Calculated properties

DFT (r2SCAN) predicts that Fe6Si2B (space group #189) has a net magnetization of 1.5 Bohr magnetons per atom.